DFT results

With MACE-MPA-0 (machine-learned potential), we obtain for the (110) facet of LiPd2Sb in Fm-3m, No. 225 (6.8 Å thick film) a specific surface energy of 0.69 J m-2. With GGA-PBE, we obtain for the (001) facet of VF2 in P4_2/mnm, No. 136 (8.2 Å thick film) a mean distance to the closest neighbouring atom of 2.046 Å, a geometric slab thickness excluding atomic radii of 6.417 Å and a minimum atomic pair distance r_min of 2.021 Å. With r2SCAN+D4, we obtain for the (11-20) facet of ordered Mg0.75Zn0.25O in P3m1, No. 156 (8.2 Å thick film) (remark: doubtful: it includes the strain energy of another functional's geometry) a specific surface energy of 1.48 J m-2. Calculations on Ge_{Ga} in Co3Ga in P6_3/mmc, No. 194 (1/6 substitution) with GGA-PBEsol yield a lattice parameter along the a axis of 5.005 Å, a c-axis lattice parameter of 4.041 Å, a mean distance between the dopant and its 12 nearest neighbours of 2.492 Å and a volume change per atom of -0.174 %.